Computed values

At the HSE06 level, Sc on S's site in free-standing monolayer 2H-MoS2 (remark: such sites, shapes and spins missed their lab check) shows a distance from the Sc atom to its nearest neighbour, Mo (charge -1) of 2.74 Å and a Bader charge of the Sc atom (charge -1) of 1.45 e.